Computed values

compound, case, theory, remark, "integrated IR absorption intensity per cell, polarised along the surface normal [km/mol]"
(101)-oriented alpha-cristobalite SiO2 with 4.9 Q3 Si-OH surface sites per nm², "band of the Si-O stretch of OH bonded to Si (mixed with the bend of OH bonded to Si; motion of the slab's own bonds; the higher in wavenumber of 2 such; 4 modes per cell) at the reacting site after the step O-H* + Si(nPr)(OMe)3 → O-Si(nPr)(OMe)2* + MeOH, 1.6 nm² cell", rev-vdW-DF2, not checked against measurements; the product may have lower forms, 190